Computed values

HfCrRuAl (F-43m), (110) surface, 15.4 Å film by DFT (PBEsol) => ⟨d_NN⟩ 2.647 Å, film thickness measured between the outermost atomic centers 13.28 Å, closest atom–atom distance 2.550 Å